{"compound": "MgBeSnPbAs4", "space_group": "I-4", "method": "HSE", "theoretical energy band gap [eV]": 0.91}
{"compound": "NaLaTiO4", "space_group": "P4/nmm", "method": "mBEEF", "theoretical energy band gap [eV]": 3.03}
{"compound": "ScAgSe2", "space_group": "P-3m1", "method": "HSE", "theoretical energy band gap [eV]": 1.54}
{"compound": "CuIn2AsS2(100) surface", "space_group": "I-4m2, tetragonal", "system": "film thickness 10.2 Å", "method": "r²SCAN+D3(BJ)", "theoretical energy band gap [eV]": 0.00}
{"compound": "La3InGe(110) surface", "space_group": "Fmmm, orthorhombic", "system": "film thickness 8.7 Å", "method": "HSE", "theoretical energy band gap [eV]": 0.00}
{"compound": "Ti5Co", "space_group": "P63/mmc", "system": "(10-10) surface, 14.1 Å film", "method": "HSE", "theoretical energy band gap [eV]": 0.00}
{"compound": "LaAuCuPt", "space_group": "Cmc21, orthorhombic", "method": "GGA-PBEsol", "theoretical energy band gap [eV]": 0.00}
{"compound": "YPd2Sn", "system": "slab model of the (110) surface, approx. thickness 7 Å, Au instead of the outermost Pd", "method": "LDA", "theoretical energy band gap [eV]": 0.00}
{"compound": "Nb4Sn3", "space_group": "I4/mmm", "method": "HSE", "theoretical energy band gap [eV]": 0.00}
{"compound": "BaCa3Ge2(110) surface", "space_group": "Pmc21, orthorhombic", "system": "film thickness 8.6 Å", "method": "HISS+SOC", "theoretical energy band gap [eV]": 0.51}
{"compound": "Ta4C2N", "space_group": "R-3m", "system": "(11-20) surface, 6.2 Å film", "method": "r²SCAN", "theoretical energy band gap [eV]": 0.00}
{"compound": "W2CoPt(100) surface", "space_group": "I4/mmm, tetragonal", "system": "film thickness 3.8 Å", "method": "HSE03+SOC", "theoretical energy band gap [eV]": 0.00}
{"compound": "HfTaS2Se2", "space_group": "C2/m, monoclinic", "method": "HSE06+D3(BJ)", "theoretical energy band gap [eV]": 0.00}
{"compound": "WTa4Nb2", "space_group": "Cm, monoclinic", "method": "GGA-PBEsol", "theoretical energy band gap [eV]": 0.00}
{"compound": "Mg4ZnCdO6", "space_group": "C2", "method": "r²SCAN", "theoretical energy band gap [eV]": 2.63}
{"compound": "Sr2Ni2Sn2N(010) surface", "space_group": "C2/m, monoclinic", "system": "film thickness 10.4 Å", "method": "HSE", "theoretical energy band gap [eV]": 0.00}
{"compound": "Cd3ZnS3Te", "space_group": "R3m", "system": "(11-20) surface, 12.4 Å film", "method": "r²SCAN", "theoretical energy band gap [eV]": 1.55}
{"compound": "Sc4Ir3", "space_group": "R-3m, rhombohedral", "method": "r²SCAN", "theoretical energy band gap [eV]": 0.00}
{"compound": "TaNb2MoW12", "space_group": "Fmmm, orthorhombic", "method": "HSE", "theoretical energy band gap [eV]": 0.00}
{"compound": "YFeF6", "space_group": "C2/m, monoclinic", "system": "two-dimensional structure, thickness of 2 layers", "method": "HSE", "theoretical energy band gap [eV]": 5.11}
{"compound": "HfCrSi", "space_group": "Pnma, orthorhombic", "method": "vdW-DF2", "theoretical energy band gap [eV]": 0.00}
{"compound": "In4GaP4As(100) surface", "space_group": "Imm2, orthorhombic", "system": "film thickness 8.2 Å", "method": "HSEsol", "theoretical energy band gap [eV]": 1.75}
{"compound": "MgCdSSe(100) surface", "space_group": "Pmn21, orthorhombic", "system": "film thickness 10.4 Å", "method": "GGA-PBEsol", "theoretical energy band gap [eV]": 2.14}
{"compound": "Co2ZrTi2Ge4", "space_group": "C2/m, monoclinic", "method": "GGA-PBEsol", "theoretical energy band gap [eV]": 0.00}
{"compound": "HfTaAu(100) surface", "space_group": "P4/nmm, tetragonal", "system": "film thickness 10.3 Å", "method": "HSE", "theoretical energy band gap [eV]": 0.00}
{"compound": "AuHS", "space_group": "Aem2, orthorhombic", "system": "two-dimensional structure, thickness of 3 layers", "method": "rVV10", "theoretical energy band gap [eV]": 1.77}
{"compound": "CaAuGa(100) surface", "space_group": "C2/m, monoclinic", "system": "film thickness 7.7 Å", "method": "HSE", "theoretical energy band gap [eV]": 0.00}
{"compound": "europium dicarbide(100) surface", "space_group": "I4/mmm, tetragonal", "system": "film thickness 5.7 Å", "method": "HSE", "theoretical energy band gap [eV]": 0.00}
{"compound": "PdBr3", "space_group": "C2/m, monoclinic", "system": "two-dimensional structure, thickness of 2 layers", "method": "optB88-vdW", "theoretical energy band gap [eV]": 0.00}
{"compound": "RaBe2P2(100) surface", "space_group": "I4/mmm, tetragonal", "system": "film thickness 7.5 Å", "method": "HSE", "theoretical energy band gap [eV]": 0.84}
{"compound": "barium digermanide", "space_group": "P4332, cubic", "method": "HSE", "theoretical energy band gap [eV]": 0.47, "observed": "BaGe2 (orthorhombic, Pnma): band gap = 1.0 eV"}
{"compound": "NbMoS3Se", "space_group": "Pm, monoclinic", "system": "two-dimensional structure, thickness of 2 layers", "method": "HSE06+D3(BJ)", "theoretical energy band gap [eV]": 0.00}